Computed values

* YHf2VO8 in I-42m, No. 121: GW (G0W0 from r2SCAN) calculated band gap 4.49 eV
* BaHoCuTe3 in Cmcm, No. 63: HSE06 (remark: 4f levels left out) calculated band gap 1.20 eV
* K2PbSi3O9 in P63/m, No. 176: HSE06 calculated band gap 4.29 eV
* Rb2Sc6Se6S3 in P-31m, No. 162: r2SCAN calculated band gap 0.00 eV
* KBiTeS in P21/m, No. 11: HSE06 calculated band gap 1.72 eV
* V2Mo3Te10 in C2/m, No. 12: HSE06 calculated band gap 0.00 eV
* sphalerite (ZnS): r2SCANh calculated band gap 3.37 eV [experiment: band gap = 3.84 eV (β, zincblende)]
* Li2Mg5In2O9 in C2/m, No. 12: r2SCAN+rVV10 calculated band gap 3.58 eV
* SbS2 in C2/m, No. 12: HSE06 calculated band gap 1.75 eV
* Tl2Ta4O11 in C2/c: HSE06 calculated band gap 3.17 eV
* YNi4Ga in Cmmm, No. 65: r2SCAN calculated band gap 0.00 eV
* Pd3CuS in Cc, No. 9: HSE06 calculated band gap 0.00 eV
* GdCu8Mg3AlSi3Te4Se12 in Pm, No. 6: HSE06 calculated band gap 1.16 eV
* Cd2Al6Te11 in P21, No. 4: HSE06 calculated band gap 2.06 eV
* CsPb2Nb3O10 in Pmc21, No. 26: HSEsol calculated band gap 2.71 eV
* Ba5Ga2 in Ibam: r2SCAN+rVV10 calculated band gap 0.00 eV
* Si8C6O7 in P-31m, No. 162: HSE06 calculated band gap 3.13 eV
* tetragonal SrC2 in I4/mmm, No. 139: DD-RSH-CAM with spin-orbit coupling calculated band gap 4.47 eV
* PbF3 in Cmme: r2SCAN+rVV10 calculated band gap 2.20 eV
* HfTi3N2 in Amm2, No. 38: r2SCAN+rVV10 calculated band gap 0.00 eV
* Na2HfTe3 in C2/m, No. 12: r2SCAN+rVV10 calculated band gap 1.20 eV
* Mo4S35 in P-1: HSE06 calculated band gap 1.50 eV
* CdSiP2 in I-42d: HSE06 calculated band gap 2.01 eV [experiment: band gap = 2.2 eV (chalcopyrite, 298 K)]
* Ni13Ir8B8 in Fm-3m, No. 225: r2SCAN calculated band gap 0.00 eV
* Rb13K4CuC18O18N18 in P1, No. 1: HSE06 calculated band gap 5.34 eV
* Cs5Ga2Al3Te10 in I4/mcm: HSE06 calculated band gap 2.07 eV
* BaLaH3O in P21/m, No. 11: HSE06 calculated band gap 3.77 eV
* UW9O30 in Pmma, No. 51: HSE06 calculated band gap 1.00 eV
* Ta21Se4S3 in Cm: r2SCAN calculated band gap 0.00 eV
* AgAuSc2O4 in P2/c: r2SCAN+rVV10 calculated band gap 2.43 eV
* BiHf23O48 in Imm2, No. 44: HSE06 calculated band gap 2.21 eV
* Mn5Al8 in I4/m, No. 87, spin-unpolarized: r2SCAN calculated band gap 0.00 eV